Simulation summary

crystal; symmetry; system; theory; average volume per atom [Å³ per atom]
W2S3Te; P3m1; -2% uniaxial strain along [11-20]; r2SCAN+rVV10; 19.5
C4 Cr1 Nb3; No. 221; under biaxial strain of -1% in the (001) plane; AM05; 10.5
Cd1 Pb2 S2 Se1; No. 8; under biaxial strain of +3% in the (001) plane; SevenNet-l3i5 (machine-learned potential); 28.1
Al2 As2 Ga3 Sb3; No. 160; -; SevenNet-0 (machine-learned potential); 27.2
Cd2 Mg1 S2 Te1; No. 156; -; DFT (PBEsol); 27.1
Ga1 Ru2 Y2; No. 71; -; r2SCAN meta-GGA; 20.0
Ca4 Ge3 Si1 Zn4; No. 44; -; PET-OMat-S (machine-learned potential); 21.6
Ga7 Zr1; No. 225; -; DFT-LDA; 16.9